Relaxed structures from a DFT study of Tc on Si's site in Si3N4 (P63/m)

They can include metastable forms, forms that only their symmetry keeps from distorting, and reference structures, such as a clean host or a free molecule. Many lattices were held, and may come from another functional. Learned potentials proposed many of the starting structures, and made any amorphous part.

A supercell with the defect (96 N, 71 Si and 1 Tc atoms, charge -2, net moment 3 μB), relaxed in HSE06:
168
Lattice="0 -13.173 0 11.4082 -6.5865 0 -3.8027 6.5865 11.6245" pbc="T T T"
Tc 10.783 -16.974 0.73
N 8.755 -15.48 0.727
Si 5.409 -14.688 0.725
Si 10.054 -14.251 0.723
N 5.196 -12.968 0.72
N 1.339 -11.218 0.729
N 8.983 -11.173 0.719
Si 7.378 -10.517 0.714
N 4.827 -8.793 0.727
N 7.584 -8.809 0.722
N 0.082 -8.455 0.718
Si 9.176 -8.131 0.727
Si 1.654 -8.015 0.728
Si 6.213 -7.758 0.729
N 8.95 -6.434 0.729
N 1.564 -6.274 0.732
N 5.133 -4.634 0.734
Si 3.577 -3.881 0.74
N 1.015 -2.154 0.727
N 3.81 -2.171 0.733
Si 2.42 -1.121 0.728
Si 7.845 -15.902 2.182
N 6.268 -15.132 2.166
N 2.395 -13.367 2.193
N 9.907 -13.342 2.197
Si 5.152 -12.02 2.173
Si 2.151 -11.625 2.154
Si 9.811 -11.625 2.178
N 3.784 -10.98 2.19
N 6.581 -11.031 2.161
Si 4.012 -9.273 2.184
N 10.02 -8.568 2.188
N 2.467 -8.512 2.187
N 6.157 -6.809 2.179
Si 8.954 -5.459 2.19
Si 1.405 -5.392 2.186
Si 5.98 -5.083 2.18
N 0.002 -4.377 2.177
N 7.552 -4.419 2.179
N 2.777 -4.341 2.208
Si 0.208 -2.657 2.181
N 10.255 -17.69 2.54
N 8.614 -15.347 3.639
Si 5.417 -14.688 3.623
Si 10.018 -14.328 3.624
N 5.209 -12.97 3.626
N 8.987 -11.175 3.631
Si 7.384 -10.518 3.605
N 4.831 -8.782 3.638
N 7.585 -8.812 3.617
Si 1.586 -8.103 3.617
Si 9.17 -8.127 3.645
Si 6.224 -7.75 3.633
N 1.415 -6.366 3.624
N 5.163 -4.621 3.64
N 1.022 -2.163 3.637
N 3.819 -2.177 3.647
Si 2.429 -1.138 3.635
N 1.395 -11.177 3.669
Si -0.209 -10.506 3.725
N -0.004 -8.771 3.667
N 8.894 -6.442 3.675
Si 3.596 -3.885 3.651
N 6.594 -11.023 5.048
Si 5.183 -12.027 5.083
Si 2.219 -11.645 5.099
N 3.813 -10.978 5.104
Si 4.014 -9.263 5.085
N 2.432 -8.547 5.081
N -1.413 -6.789 5.083
N 6.174 -6.797 5.085
Si 1.385 -5.43 5.08
Si 8.996 -5.442 5.084
Si -1.583 -5.062 5.073
Si 6.02 -5.07 5.082
N 0.009 -4.388 5.073
N 2.782 -4.401 5.093
N 7.609 -4.394 5.092
Si 0.211 -2.67 5.085
Si 7.822 -2.681 5.087
N -1.376 -1.975 5.094
N 6.234 -1.973 5.084
N 2.395 -0.202 5.099
N -1.006 2.156 5.192
N 8.623 -15.34 6.541
N 5.203 -12.977 6.529
N 9.001 -11.192 6.518
Si 7.406 -10.506 6.481
N 4.821 -8.763 6.537
N 7.606 -8.784 6.509
Si 1.596 -8.11 6.536
Si 9.196 -8.103 6.547
Si -1.376 -7.74 6.535
Si 6.223 -7.744 6.536
N 1.411 -6.384 6.53
N 5.181 -4.613 6.532
Si 3.595 -3.913 6.542
N 1.017 -2.174 6.539
N 3.799 -2.198 6.547
Si 5.393 -1.521 6.535
Si 2.419 -1.153 6.545
N 1.396 -11.193 6.567
Si -0.199 -10.503 6.594
N 0.005 -8.782 6.561
N 9.006 -6.382 6.56
N 6.603 -11.019 7.886
Si 5.198 -12.031 8.002
N 3.814 -10.983 8.003
Si 4.022 -9.271 7.992
N 2.438 -8.555 7.989
N -1.402 -6.787 7.984
N 6.185 -6.788 7.985
Si 1.377 -5.437 7.983
Si -1.586 -5.059 7.984
Si 6.017 -5.062 7.985
N 0.008 -4.39 7.97
N 2.787 -4.431 7.984
N 7.609 -4.387 7.994
Si 0.207 -2.673 7.993
Si 7.818 -2.67 7.993
N -1.373 -1.959 8
N 6.226 -1.982 7.985
N 2.374 -0.211 7.999
Si -2.419 1.157 8.005
Si 2.225 1.518 8.012
N -1.02 2.185 8.032
Si 7.395 -10.503 9.352
N 0.02 -8.762 9.448
N 4.813 -8.76 9.439
N 7.6 -8.769 9.405
Si -1.371 -7.725 9.446
Si 6.214 -7.739 9.446
N 1.41 -6.381 9.437
N -2.409 -4.59 9.414
N 5.179 -4.59 9.427
Si 3.578 -3.93 9.441
N 1.028 -2.197 9.439
N 3.781 -2.226 9.448
Si 5.368 -1.542 9.435
Si 2.42 -1.164 9.448
N 5.097 0.143 9.412
N -2.782 4.426 9.442
Si 1.617 -8.102 9.45
Si -2.218 -1.513 9.465
N -2.394 0.222 9.464
N 1.365 1.967 9.454
Si -0.203 2.701 9.46
N 6.449 -11.093 10.539
N 3.751 -11.006 10.91
Si 4.045 -9.316 10.895
N 2.468 -8.544 10.908
N -1.407 -6.781 10.888
N 6.101 -6.754 10.872
Si 1.349 -5.433 10.892
Si -1.653 -5.039 10.927
Si 6.006 -5.037 10.883
N -0.02 -4.394 10.885
N 2.777 -4.443 10.889
N 7.606 -4.376 10.895
Si 0.209 -2.686 10.895
Si 7.813 -2.657 10.897
N 6.216 -1.983 10.891
N -1.335 -1.924 10.893
N 2.355 -0.223 10.903
Si 5.154 1.13 10.895
Si -2.399 1.196 10.902
Si 2.179 1.503 10.912
N -1.026 2.246 10.898
